DFT-PBE predicts that LaCoAl2 (Cmmm) has a density of states within about 0.2 eV of the Fermi energy of 0.953 states/eV per atom.
PW91 predicts that MoSi4C5 (P3m1) (+3% uniaxial strain along [0001], other dimensions held) has a density of states within about 0.2 eV of the Fermi energy of 0.186 states/eV per atom.
DFT-PBE gives V2Zr3CN4 (#166) (lattice fixed to that of Ti3V2CN4) a density of states within about 0.2 eV of the Fermi energy of 0.358 states/eV per atom.
DFT-PBE predicts that RuCuBaAs2 (#119) ((001) in-plane biaxial strain of +1.5%) has a density of states within about 0.2 eV of the Fermi energy of 0.729 states/eV per atom, an E_strain of 2.558 meV atom⁻¹ and a direction-averaged in-plane stress σ_ip (positive for tension) of 1.331 GPa.
DFT-PBE predicts that cubic NbN has a density of states within about 0.2 eV of the Fermi energy of 0.501 states/eV per atom.
r2SCAN+D3(BJ) gives Al2In2Ba (#44) ((001) in-plane biaxial strain of +2.4%) a density of states within about 0.2 eV of the Fermi energy of 0.291 states/eV per atom.
DFT-PBE gives GeSi3C4 (#8) a density of states within about 0.2 eV of the Fermi energy of 0.161 states/eV per atom.
vdW-DF-cx gives ScGe2GaSe5 (#156) (remark: doubtful) a density of states within about 0.2 eV of the Fermi energy of 0.112 states/eV per atom.
DFT-PBE gives NiCoFe (#156) ((0001) in-plane biaxial strain of +0.5%) a density of states within about 0.2 eV of the Fermi energy of 1.252 states/eV per atom, an average electron speed at the Fermi level of 2.394 10⁵ m/s, a DOS spin polarization near E_F of -73.55 %, a largest on-site spin moment of 2.510 Bohr magnetons, an E_strain of 0.697 meV atom⁻¹ and a direction-averaged in-plane stress σ_ip (positive for tension) of 1.931 GPa.
DFT-PBEsol predicts that NbZr2N3 (#174) has a density of states within about 0.2 eV of the Fermi energy of 0.625 states/eV per atom.
WC gives FeMnCaP2 (#119) a density of states within about 0.2 eV of the Fermi energy of 0.875 states/eV per atom.
DFT-r2SCAN predicts that NbTi2Zr2N5 (#12) ((001) in-plane biaxial strain of -3%) has a density of states within about 0.2 eV of the Fermi energy of 0.363 states/eV per atom, an E_strain of 34.59 meV atom⁻¹ and a direction-averaged in-plane stress σ_ip (positive for tension) of -17.49 GPa.
WC predicts that CrLi2Te2 (#115) has a density of states within about 0.2 eV of the Fermi energy of 0.406 states/eV per atom, a DOS spin polarization near E_F of 100 % and a largest on-site spin moment of 3.589 Bohr magnetons.
LDA (VWN) predicts that SnGaMn6C2 (#123) has a density of states within about 0.2 eV of the Fermi energy of 0.798 states/eV per atom, a DOS spin polarization near E_F of -39.88 % and a largest on-site spin moment of 1.113 Bohr magnetons.
DFT-PBEsol predicts that Mg4MnO5 (I4/mmm) (-1% biaxial strain in the (001) plane) has a density of states within about 0.2 eV of the Fermi energy of 0.068 states/eV per atom, a DOS spin polarization near E_F of -9.68 %, a largest on-site spin moment of 4.175 Bohr magnetons, an E_strain of 1.969 meV atom⁻¹ and a direction-averaged in-plane stress σ_ip (positive for tension) of -3.040 GPa.
DFT-PBEsol predicts that L12 Au3Cu (remark: doubtful) has a density of states within about 0.2 eV of the Fermi energy of 0.315 states/eV per atom and an average electron speed at the Fermi level of 8.191 10⁵ m/s.